Computed values

## the reaction Al(CH3CH(CH2)CH3)(acac)* → Al(acac)* + CH3CH(CH2)CH3* on Al/Sc-terminated Al3Sc(111), acac: acetylacetonate
RPBE//rev-vdW-DF2 results
activation barrier from the adsorbed reactant: 0.63 eV

## CH2* → CH* + H* on Ru(10-15)
rev-vdW-DF2 results
remark: this method missed its lab check
activation barrier from the adsorbed reactant: 0.31 eV